First-principles data

According to HSE06 (relaxed in HSE06), N_O in a-InGaZnO4 (at an O site with original In–O bond lengths of 2.05, 2.06 and 2.12 Å) (remark: a learned potential made the glass; not checked against measurements, and a related check on crystals missed; the RPA puts such levels lower in energy; one site in one model; includes a lasting rearrangement of the glass) has a transition level ε(+1/−1) measured down from the CBM of 0.91 eV.
According to HSE06, F_O in amorphous In-Ga-Zn-O (In:Ga:Zn = 2:3:1) (at an O site with original In–O bond lengths of 2.05, 2.08 and 2.11 Å) (remark: a learned potential made the glass; not checked against measurements; one site in one model; the ion has left its site, so it's more like an interstitial near a neutral vacancy) has a transition level ε(+1/−1) measured down from the CBM of -0.89 eV.